Computed values

formula	symmetry	case	method	volume per atom [Å3/atom]
InGa₄As₂Sb₃	R3m	-	DFT (r2SCAN)	27.5
ordered TiSi₀.₅Ge₁.₅	P3m1	-	optB88-vdW	24.3
MgLiCuSnS₄	I-4	(001) plane strained biaxially by +2%	SevenNet-l3i5 (machine-learned potential)	22.1
Hf3S2Se3Te	P3m1	-	DFT (LDA)	23.0
Ag5Cu4	I4/mmm	-	hybrid DFT (HSE06)	15.3
K₂CaSnO₄	P2/m	-	DFT (r2SCAN)	14.9
TiNbMoGa	Cmm2	-	hybrid DFT (HSE06)	16.1
KInCl₃	R3	(0001) plane strained biaxially by +1%	PET-OMAD-S (machine-learned potential)	30.9
Ti2WIn	P4/mmm	-	vdW-DF3-opt2	17.2
Ba2CN2Br2	C2/m	-0.5% biaxial strain in the (001) plane	PET-MAD-S 1.6+D3(BJ) (machine-learned potential)	26.3
In₃AlSbP₃	Pmm2	-	r2SCAN0+SOC	26.0
CsBr₃	R-3m	-	hybrid DFT (HSE06)	40.2
Sr2Cu	I4/mmm	-	hybrid DFT (HSE06)	36.8
Mg₃ZnGa₂Al₃	P-62m	-	rev-vdW-DF2	18.2
RhCuAl₂	P4/mmm	-	DFT-PBEsol	13.1
Cd₂Hg₂SeSTe₂	Pm	-	BEEF-vdW	33.4
K₂PbSnCl₆	R3	-	MACE-MPA-0 (machine-learned potential)	34.0
Ni3Sn-type La3Al	P63/mmc	-	MS0	30.3
double perovskite Rb₂LiYBr₆	-	-	hybrid DFT (HSE06)	33.4
AlB₃N₄	P-4m2	(001) plane strained biaxially by +2.4%	DFT (r2SCAN)	7.2
ZrPdSi	P-6m2	-	hybrid DFT (HSE06)	16.5
BaMgO₂	P4/nmm	external pressure of 16 GPa	DFT (r2SCAN)	13.3
SnCd₃SSe₃	R3m	external pressure of 0.5 GPa	DFT-PBEsol	22.4
Ag₂CdGeSe₄	I-4	-	vdW-DF3-opt1	25.9